Computed values

- Ag6TeO8 in R-3, neutral O vacancy (next to 1 O), 30-atom cell: r2SCAN density of states within about 0.4 eV of the Fermi energy 0.440 states/eV per atom
- monoclinic Au6BiIn2Sb3 in Pm, No. 6: GAM density of states within about 0.4 eV of the Fermi energy 0.370 states/eV per atom
- Rh2InSi in P4/mmm, neutral Rh vacancy, 32-atom cell: AM05 density of states within about 0.4 eV of the Fermi energy 0.357 states/eV per atom
- tetragonal Ga6Sr in P4/mmm, No. 123: LDA (VWN) density of states within about 0.4 eV of the Fermi energy 0.314 states/eV per atom
- monoclinic S2Sc6Se3Si in C2/m, No. 12: PBEsol density of states within about 0.4 eV of the Fermi energy 0.439 states/eV per atom
- Zr2BTe in P63/mmc, neutral Te vacancy, 32-atom cell: HSE06 density of states within about 0.4 eV of the Fermi energy 0.419 states/eV per atom
- orthorhombic CuO2Sr in Cmcm, No. 63: AM05 density of states within about 0.4 eV of the Fermi energy 0.182 states/eV per atom
- L12 Ni3Sn in Pm-3m, No. 221, silver at the nickel position, 1 in 24: r²SCAN+rVV10 density of states within about 0.4 eV of the Fermi energy 0.630 states/eV per atom